DFT results

YAG (YAG) (No. 230), K-on-Al substitution, at the 16a Wyckoff position with 6 O nearest neighbours, average distance 1.92 Å by r2SCAN meta-GGA (remark: this charge state isn't settled) → Bader charge on K for defect charge state q = +2 0.78 e, Bader charge on K for defect charge state q = -2 0.76 e
rutile germanium dioxide (No. 136), K-on-Ge substitution by r2SCAN meta-GGA (remark: this charge state isn't settled) → Bader charge on K for defect charge state q = +2 0.81 e, Bader charge on K for defect charge state q = -3 0.77 e